Calculated properties

gaseous CoCp(PMe3)⁻, doublet, anion of: (cyclopentadienyl)(trimethylphosphine)cobalt by ωB97X-D3(BJ) (remark: more diffuse functions might bind the anion more; the ion is at best metastable) -> center-to-ligand d$_{min}$(Co–C) 2.139 Å, center-to-ligand d$_{max}$(Co–C) 2.368 Å, Co–P distance 2.020 Å, Cp(centroid)–Co–P angle 157 degrees
gaseous CoCp(SMe2), name: (cyclopentadienyl)(dimethyl sulfide)cobalt by ωB97X-D3(BJ) -> center-to-ligand d$_{min}$(Co–C) 2.121 Å, center-to-ligand d$_{max}$(Co–C) 2.212 Å, Co–S distance 2.219 Å, Cp(centroid)–Co–S angle 144 degrees
gaseous CoCp(CO)(CNMe), name: carbonyl(cyclopentadienyl)(methyl isocyanide)cobalt by ωB97X-D3(BJ) -> center-to-ligand d$_{min}$(Co–C) 1.736 Å, center-to-ligand d$_{max}$(Co–C) 2.115 Å, angle between two Co–C bonds 93 degrees, smallest angle at Co between C and a Cp ring centroid 132 degrees, max ∠(C–Co–Cp) 135 degrees